Computed values

[GGA-PBEsol] Ga4PN3 [Pm-3m] (remark: doubtful: the cell and its end members may not have kept one structure): E_mix (ref. GaN and GaP, both Fm-3m) = 374.8 meV per atom
[HISS] Ga2PN [P4/mmm] (remark: doubtful: the cell and its end members may not have kept one structure): E_mix (ref. GaN and GaP, both Fm-3m) = 519.8 meV per atom
[r2SCAN+SOC] Ga4P3N [Pm-3m] (remark: doubtful: the cell and its end members may not have kept one structure): E_mix (ref. GaN and GaP, both Fm-3m) = 279.1 meV per atom